G0W0@r2SCAN predicts that Hf1 Mg1 N2 (I41/amd) (start: r²SCAN) has a least direct gap by G0W0 from r2SCAN of 1.91 eV and an excess of the least direct gap over the band gap by G0W0 from r2SCAN of 0.00 eV.
G0W0@r2SCAN gives Ca2 Mo1 O5 (C2) (start: r²SCAN) a least direct gap by G0W0 from r2SCAN of 5.32 eV and an excess of the least direct gap over the band gap by G0W0 from r2SCAN of 0.00 eV.